Computed values

Crystal & Symmetry & Method & Remark & Energy of mixing ΔE$_{mix}$ (reference states: In$_5$P$_2$As$_3$ and In$_5$Sb$_2$As$_3$, both in space group C2) [meV/atom] \\
\hline
In$_{10}$SbP$_3$As$_6$ & P1 & RPBE & doubtful: it includes the strain energy of another functional's geometry & 7.609 \\
In$_{10}$Sb$_3$PAs$_6$ & P1 & RPBE & doubtful: it includes the strain energy of another functional's geometry & 6.479 \\